lutetium titanate (#12), neutral Ti vacancy, 33-atom cell, from the pure elements | SOGGA (remark: doubtful: it includes the strain energy of another functional's geometry) | defect formation enthalpy ΔH$_f$ 16.4 eV
Cd$_8$SSe$_7$ (#156), neutral Se vacancy (site 1 of 7), 48-atom cell, from the pure elements | r²SCAN | defect formation enthalpy ΔH$_f$ 3.1 eV
TaRuSi (#11), neutral antisite Ru on the Si sublattice (next to 3 Ru and 6 Ta), 36-atom cell, from the pure elements | r²SCAN | defect formation enthalpy ΔH$_f$ 2.6 eV
Zr$_3$InC (#12), neutral Zr vacancy (15-fold site), 30-atom cell, from the pure elements | WC (remark: doubtful: it includes the strain energy of another functional's geometry) | defect formation enthalpy ΔH$_f$ 4.6 eV
Nb5Fe4Si4 (I4/m), neutral Fe-on-Nb antisite (12-fold site), 26-atom cell, from the pure elements | r2SCAN+rVV10 (remark: doubtful: the cells may be in different spin or electronic states, so their differences needn't come from the stated change) | defect formation enthalpy ΔH$_f$ -0.6 eV
CaPdIn (#157), neutral H interstitial, 27-atom cell, from the pure elements | WC (remark: doubtful: it includes the strain energy of another functional's geometry) | defect formation enthalpy ΔH$_f$ -0.4 eV
Bi$_2$Sb$_4$S$_2$Te$_7$ (#156), neutral S vacancy (3-fold site), 45-atom cell, from the pure elements | r2SCAN+rVV10+SOC (remark: doubtful: it includes the strain energy of another functional's geometry) | defect formation enthalpy ΔH$_f$ 1.4 eV
Cd$_3$Zn$_3$S$_4$Se$_2$ (#1), neutral Cd vacancy (next to 2 S and 2 Se), 36-atom cell, from the pure elements | r²SCAN | defect formation enthalpy ΔH$_f$ 3.9 eV
LaTiAlGe$_2$ (#119), neutral antisite Al on the La sublattice, 25-atom cell, from the pure elements | MACE-MPA-0 (machine-learned potential) | defect formation enthalpy ΔH$_f$ 3.4 eV
Li$_4$RuH$_6$ (#167), neutral Li vacancy (6-fold site), 44-atom cell, from the pure elements | HSE (remark: doubtful: it includes the strain energy of another functional's geometry) | defect formation enthalpy ΔH$_f$ 3.1 eV
InGa$_3$N$_4$ (#25), neutral Ga vacancy (site 1 of 2), 32-atom cell, from the pure elements | GGA-PBEsol | defect formation enthalpy ΔH$_f$ 7.5 eV
Li$_3$AlGa$_2$O$_6$ (#12), neutral antisite Al on the Ga sublattice, 36-atom cell, from the pure elements | LDA (remark: doubtful: it includes the strain energy of another functional's geometry) | defect formation enthalpy ΔH$_f$ -3.1 eV
La2Pt3NiIn2 (P3m1), neutral In vacancy (next to 6 Pt), 32-atom cell, from the pure elements | HSE (remark: doubtful: it includes the strain energy of another functional's geometry) | defect formation enthalpy ΔH$_f$ 2.3 eV
RuPt14Pd (P4/mmm), neutral Pt vacancy (site 1 of 5), 32-atom cell, from the pure elements | GGA-PBEsol | defect formation enthalpy ΔH$_f$ 0.7 eV
LuHCl, neutral Cl vacancy in a sheet, 24-atom cell, from the pure elements | vdW-DF2 (remark: doubtful: it includes the strain energy of another functional's geometry) | defect formation enthalpy ΔH$_f$ 3.9 eV
Ga$_4$Al$_3$As$_7$ (#44), neutral Ga vacancy (site 2 of 4), 28-atom cell, from the pure elements | PET-OMat-S (machine-learned potential) | defect formation enthalpy ΔH$_f$ 3.2 eV
InGaPAs (#6), neutral Ga vacancy (site 3 of 3), 24-atom cell, from the pure elements | r²SCAN (remark: doubtful) | defect formation enthalpy ΔH$_f$ 4.2 eV
Zr4GeP2 (P21/m), neutral Zr-on-Ge antisite, 28-atom cell, from the pure elements | r2SCAN+SOC (remark: doubtful: it includes the strain energy of another functional's geometry) | defect formation enthalpy ΔH$_f$ 3.7 eV
CsKS (#129), neutral O interstitial, 24-atom cell, from the pure elements | HSE (remark: doubtful: it includes the strain energy of another functional's geometry) | defect formation enthalpy ΔH$_f$ -1.2 eV
Ba7Bi3O2 (I4/mmm), neutral N interstitial, 24-atom cell, from the pure elements | LDA (remark: doubtful: it includes the strain energy of another functional's geometry) | defect formation enthalpy ΔH$_f$ -0.5 eV
Ga$_4$Al$_2$P$_3$Sb$_3$ (#156), neutral Ga vacancy (site 2 of 4), 36-atom cell, from the pure elements | MACE-MPA-0 (machine-learned potential) | defect formation enthalpy ΔH$_f$ 1.2 eV
In$_5$Te$_2$SeS$_2$ (#12), neutral antisite Se on the Te sublattice, 30-atom cell, from the pure elements | GGA-PBEsol | defect formation enthalpy ΔH$_f$ -0.4 eV
Y$_6$GaAs$_2$Se$_3$ (#12), neutral C interstitial, 36-atom cell, from the pure elements | GGA-PBEsol (remark: doubtful: it relaxed to a cell whose proportions differ from the given one's by over 8%) | defect formation enthalpy ΔH$_f$ 1.2 eV
In$_3$GaTe$_3$S (#8), neutral antisite S on the In sublattice (4-fold site), 32-atom cell, from the pure elements | PET-OMat-S (machine-learned potential) | defect formation enthalpy ΔH$_f$ 2.1 eV